[PBE] monoclinic TiPdSi2 (No. 11): ΔEf = -0.50 eV per atom
[HSE06@PBE] orthorhombic NaMgF3 (001) surface (No. 62), 8.0 Å thick layer: theoretical minimum vertical band gap = 8.008 eV